formula	symmetry	system	method	remark	overall reaction energy, normalized per atom removed [eV]
LaCl3(10-10)	-	reaction La* + 3 Cl* + 2 H2O(g) → La vacancy + LaCl(OH)2(g) + 2 HCl(g) at a top La atom (originally bonded to 8 Cl), 1.96 nm² cell	rev-vdW-DF2//r2SCAN+rVV10	r2SCAN+rVV10 missed its lab check on which materials etch	5.56
NiF2(s)	P42/mnm	etch reaction NiF2(s) + CH3OH(g) → NiF(OCH3)(g) + HF(g)	RPBE//r2SCAN+rVV10	only r2SCAN+rVV10 has a lab check's verdict	1.49